DFT results

ordered Nb0.5Ta0.5Si (Cmmm)
functional: DFT (PBE)
density ρ: 8.648 g cm⁻³
average nearest-neighbour interatomic distance: 2.597 Å
unit cell dimension a: 3.567 Å
lattice parameter b: 4.701 Å
unit-cell parameter c: 7.559 Å
⟨d⟩ from the Nb site to its 12 NNs: 2.854 Å

Bi2O6RuSc (P4/mmm)
functional: DFT (PBEsol)
density ρ: 8.715 g cm⁻³
average nearest-neighbour interatomic distance: 2.123 Å
unit cell dimension a: 5.641 Å
unit-cell parameter c: 3.952 Å
⟨d⟩ from the Sc site to its 6 NNs: 2.026 Å